Formula, Case, Method, Remark, "Energetically most favorable coverage on a per-molecule basis (out of 3.85, 4.81 and 5.5) [molecules/nm²]"
unmodified nickel (111), "ordered monolayer of the carboxylic acid C12H25NO2 (R-COOH → RCOO* + ½ H2, R = 11-aminoundecyl)", rev-vdW-DF2, this kind of calculation missed its lab check, 4.81